HSE run on Sc8C3O in R-3m, tantalum-for-scandium substitution (Ta_Sc) (next to 3 C), 1/16 substitution finished: substitution energy = 0.15 eV
TM run on ZnGePAs in I212121, tin-for-germanium substitution (Sn_Ge), 1/8 substitution (remark: doubtful: it includes the strain energy of another functional's geometry) finished: substitution energy = 0.05 eV
vdW-DF2 run on zinc titanium nitride in I-42d, phosphorus-for-nitrogen substitution (P_N), 1/16 substitution (remark: doubtful: it includes the strain energy of another functional's geometry) finished: substitution energy = 2.28 eV
HSE run on chalcopyrite silver indium diselenide in I-42d, mercury-for-indium substitution (Hg_In), 1/10 substitution finished: substitution energy = 2.05 eV
GGA-PBEsol run on Ba2BiTaO6 in R-3, Re substituting for Ta, 1 in 4 finished: substitution energy = 5.60 eV
DFT-LDA run on B4PAs2Sb in Cm, tellurium-for-arsenic substitution (Te_As) (site 1 of 2), 1/12 substitution (remark: doubtful: it includes the strain energy of another functional's geometry) finished: substitution energy = 2.31 eV
GGA-PBEsol run on ordered Ga0.375Al0.625P0.5As0.5 in P1, tin-for-gallium substitution (Sn_Ga) (site 3 of 3), 1/6 substitution (remark: doubtful) finished: substitution energy = 1.41 eV
MACE-MPA-0 (machine-learned potential) run on ordered Ta0.5Nb0.5W in F-43m, lead-for-niobium substitution (Pb_Nb), 1/8 substitution finished: substitution energy = 2.64 eV
HSE run on ordered In0.25Al0.75P0.75As0.25 in Pmm2, carbon-for-phosphorus substitution (C_P) (site 3 of 3), 1/12 substitution (remark: doubtful: it includes the strain energy of another functional's geometry) finished: substitution energy = 3.20 eV
HSE run on Mg5ZnGa6 in Immm, In substituting for Mg (site 1 of 3), 1 in 15 finished: substitution energy = 0.44 eV
MS-B86bl run on RbKHgTe in F-43m, lithium-for-potassium substitution (Li_K), 1/8 substitution (remark: doubtful: it includes the strain energy of another functional's geometry) finished: substitution energy = 0.55 eV
HSE run on Sr3HfGe2O9 in P-3m1, selenium-for-oxygen substitution (Se_O) (next to 1 Ge and 1 Hf), 1/27 substitution (remark: doubtful) finished: substitution energy = 5.69 eV